single interstitial Sn atom in a-Ru₃₇Ta₃₇N₂₆, relaxed from the largest voids, mean over sites / PBEsol on r²SCAN geometries (remark: not checked against measurements; a learned potential made the glass) / solution energy (against bulk Sn) 1.53 eV
Rh [Fm-3m], interstitial Ar, most stable site, Ar next to 4 Rh, Ar taken from Ar gas / PBEsol on rescaled r²SCAN geometries (remark: not checked against measurements; the small cell strains the interstitial, raising its energy) / solution energy (without zero-point energy) 12.49 eV / solution energy (with zero-point energy from r2SCAN) 12.55 eV
densified amorphous SiO2, one HCl molecule, at one cell's lowest site, centred 2.78 Å from the nearest atom of the undisturbed glass, closest contact H to O 1.84 Å / r²SCAN on r²SCAN+rVV10 geometries (remark: not checked against measurements; the glass is a bond-switching model; for the intact gas, which may also react with the glass) / solution energy (from the free gas, negative if bound) 0.31 eV
scandium trialuminide [No. 221], In incorporated on the Al sublattice, rich limits set by the pure elements or spontaneous vacancies, ignoring other compounds / DFT (r2SCAN) (remark: not checked against measurements) / solution energy (Al-rich, In from bulk In) 0.41 eV / solution energy (Sc-rich, In from bulk In) -0.25 eV
WSi2 [I4/mmm], interstitial Al / DFT (r2SCAN) (remark: not checked against measurements; may not be converged with the cell's size; it pushes an atom of Si off its site) / solution energy (against bulk Al) 5.85 eV
amorphous SiOCN with 11% H (modelled as Si40O40N18C10H14), one He atom, at one cell's lowest site, centred 3.01 Å from the nearest atom of the undisturbed glass, closest contact He to H 3.01 Å / r²SCAN on r²SCAN+rVV10 geometries (remark: not checked against measurements; the glass is a bond-switching model) / solution energy (from the free gas, negative if bound) -0.01 eV
an extra Mo atom in amorphous HfAl2O5, charge +5, Fermi level at mid-gap, mean over cells' lowest sites / DD-PBE0 on r²SCAN geometries (remark: not checked against measurements; a learned potential made the glass) / solution energy (against a free Mo atom) -3.09 eV
glassy ZrO₂, one He atom, at one cell's lowest site, centred 2.38 Å from the nearest atom of the undisturbed glass, closest contact He to O 2.41 Å / r²SCAN on r²SCAN+rVV10 geometries (remark: not checked against measurements; a learned potential made the glass) / solution energy (from the free gas, negative if bound) 0.22 eV
single interstitial Bi atom in a-Si₃N₄, charge -1, Fermi level at mid-gap, mean over cells' lowest sites / DFT (r2SCAN) (remark: not checked against measurements; a learned potential made the glass; the guest binds to a flaw of the glass in some cells) / solution energy (against bulk Bi) 4.11 eV / solution energy (against a free Bi atom) 1.83 eV
TiAlN₂ [No. 141], Mo incorporated on the Al sublattice, an ordered alloy / PBEsol on r²SCAN geometries (remark: not checked against measurements) / solution energy (against bulk Mo and bulk Al) 0.88 eV
nickel monoaluminide [No. 221], Mo incorporated on the Ni sublattice / PBEsol on r²SCAN geometries (remark: not checked against measurements) / solution energy (against bulk Mo and bulk Ni) 1.99 eV
single interstitial Ir atom in a-HfSiO₄, charge +1, Fermi level at mid-gap, mean over cells' lowest sites / DFT (r2SCAN) (remark: not checked against measurements; a learned potential made the glass) / solution energy (against bulk Ir) 3.48 eV / solution energy (against a free Ir atom) -3.62 eV